First-principles data

Calculations on a free-standing (111) film of 6 cation layers cut from polar orthorhombic (Pca21) HfO2 (polar axis c, 1×2 cell, with 2 × (OH⁻ added on the positive face and H⁺ added on the negative face), doped with 2 Al for Hf and 1 O vacancy per 90 Å² cell, dopants in the outermost cation layer at the polarization's negative face) with LDA on r²SCAN+rVV10 geometries (remark: not checked against measurements; includes a lasting rearrangement of the host; sensitive to the arrangement of H) yield a ΔE_vac(doped) − ΔE_vac(undoped) with ΔE_vac taken as positive minus negative polar face of -0.10 eV.
Calculations on Ir_{Si} in dinickel silicide (Ni2Si) (Pnma) with r2SCAN meta-GGA yield an Ir Bader charge of -0.63 e, a local magnetic moment on Ir of 0 μ_B, an Ω_rel of 6.5 Å3, a shortest iridium-nickel distance of 2.43 Å and a shortest iridium-silicon distance of 2.57 Å.
With RPBE//rev-vdW-DF2, we obtain for the elementary step CH3CHCH2* → CH2CHCH2* + H* on CoAl(110) (Al/Co termination, AlCl precoverage 6.6 nm⁻²) (supercell area of 0.91 nm²) (remark: the layer rearranges into a higher form than its reference, and a lower one may exist) a saddle-point energy with respect to the gaseous reactant of 2.31 eV and an ETS(covered) − ETS(clean), both relative to the gas phase of 2.13 eV.
Calculations on a C atom (bonded to 3 H and C; one of 8 alike) of intact adsorbed Ti(OiPr)4 on bare, unpassivated (100) MgO (adsorbed at a surface density of 0.57 × 10¹⁴ per cm²) with r²SCAN ΔSCF on r²SCAN+rVV10 geometries (remark: its lab check passed, but had no case like this) yield a BE(C 1s) relative to E_vac of the surface prior to adsorption (single-line experimental calibration) of 289.43 eV.
With harmonic transition-state theory on RPBE//rev-vdW-DF2, we obtain for SiH2Cl2(ads) → SiHCl2(ads) + H(ads) on Si-terminated PtSi(011), axes b < a < c, at an Pt precoverage of 17.7 nm⁻² (supercell area of 1.58 nm²) a log10 of the reactive uptake coefficient per gas-surface collision at T = 300 °C of -6.8.
With ωB97M-V/C-PCM//B3LYP-D4, we obtain for neutral Ti–O bond hydrolysis in Ti(OH)3–OTi(OH)3 (TiO2 cluster model) in water (no additional explicit waters, 1 M etchant, hydrolysis path) (remark: this method missed its lab check; the metal has fewer neighbors than in many solids, so may react far more easily than its film; the metal may hold too few waters; ωB97M-V's barriers on metals are below measured ones; forms with a further bridge, which can be much lower, were left out) a Δ‡G at 25 °C (greatest increase from the reactants or any preceding local minimum) of 44.8 kJ mol⁻¹ and a base-10 logarithm of the per-bond Eyring rate (s⁻¹) in neat water at 25 °C of 5.0.
With HISS, we obtain for the Si_2O≡Si• dangling bond with added SH, near the HfSiO4/Si(001) interface (interface 2 (lower Si(001) face in contact with HfSiO4), 0.6 Å into the Si) (remark: one site in one model; shallow levels aren't counted; a lower structure may be missing) a stable charge q for EV ≤ EF ≤ EC of Si of 0.00 e.
Calculations on a wurtzite GaN (0001) slab model (space group P63mc, 6 cation layers, no substrate) (2×2 cell (35 Å²), adsorbed ion pairs at 4 per cell, F⁻ on the positive face, H⁺ on the negative face) with r²SCAN+rVV10 (remark: not checked against measurements; the relaxation didn't fully converge; unsure, as the film's gap is nearly or fully closed in r2SCAN+rVV10; sensitive to the arrangement of H) yield a vacuum level offset ΔE_vac (positive polar face minus negative polar face) of 6.13 eV.
Calculations on Nb on Ga's site in zinc-blende GaP (F-43m) (charge +2, atom: Ga with 4 P at 2.35 to 2.43 Å, 3.9 Å from the defect) with r2SCAN meta-GGA yield a QTAIM atomic charge of Ga in the ground state of 0.80 e and a change in Ga Bader charge relative to the perfect crystal of 0.00 e.
Calculations on one NH3 molecule in Si30B8O72 model of borosilicate glass with four B for every 15 Si (at one cell's bottleneck, in a ring of 8 Si, 2 B and 10 O atoms, centred 2.02 Å from the nearest atom of the undisturbed glass, closest contact H to O 2.28 Å) with r²SCAN+rVV10 (remark: the glass is a bond-switching model) yield a length of the diffusive jump over the energy barrier of 3.0 Å, a net displacement of the most displaced host atom in the barrier-crossing event of 0.4 Å, a single-hop migration barrier from the shallower site (coarser settings) of 0.49 eV and a barrier height of that single hop above the lower of its two minima, at coarser numerical settings of 1.02 eV.
With r²SCAN with half a core hole, we obtain for an O atom (neighbours Ga at 1.81 Å (which has 4 O), Zn at 1.92 Å (4 O), Zn at 1.97 Å (4 O); 2.63 Å from the defect) at an O vacancy (charge +2; the missing O was bonded to 2 Ga and 2 Zn; nearest metals Ga at 2.0 Å, Zn at 2.4 Å, Ga at 2.8 Å, Zn at 2.9 Å and Zn at 3.3 Å) in amorphous In-Ga-Zn oxide (In:Ga:Zn = 1:4:1) (1 eV broadening, energy scale calibrated to ZnO's measured peak) (remark: such values missed their lab check; a learned potential made the glass) an O K-edge onset energy (σ = 0.25 Mb) of 532.17 eV, an O K-edge XAS centroid (528–548 eV) of 539.15 eV, an energy position of peak 1 of 6 in the O K-edge X-ray absorption near-edge structure of 534.0 eV, an absorption peak position E_peak at the O K edge (peak 2 of 6) of 535.8 eV, an E_peak (O K-edge absorption, peak 3 of 6) of 537.4 eV and an O K-edge XAS peak position (4th of 6 peaks) of 538.6 eV.
Calculations on an In atom (bonded to 6 O; 3.01 Å from the defect) at interstitial H (charge +1; as a hydroxyl; nearest metals Zn at 2.5 Å, In at 2.8 Å, In at 2.9 Å, In at 3.0 Å and In at 3.0 Å) in amorphous indium gallium zinc oxide with an atomic ratio of In:Ga:Zn = 10:1:1 with HSE06 on r²SCAN geometries (remark: such values missed their lab check, which had only other elements; a learned potential made the glass; the structure isn't a minimum in HSE06; includes a lasting rearrangement of the glass) yield a nuclear quadrupole interaction constant C_Q(¹¹⁵In) of -179 MHz.